Computed values

PET-OMat-S (machine-learned potential) gives Ag8Al in I4/mmm a softest optical mode frequency at q = 0 (negative if unstable) of 73.06 cm^-1. PET-OMAD-S (machine-learned potential) predicts that Li2ZnSi in F-43m has a bulk modulus of 59 GPa. SOGGA gives Sc3IrCuNiAl3 in P-62m a volume of 16.4 Å^3/atom. SevenNet-0 (machine-learned potential) gives Ga4AlInN6 in R3 a volume of 12.2 Å^3/atom.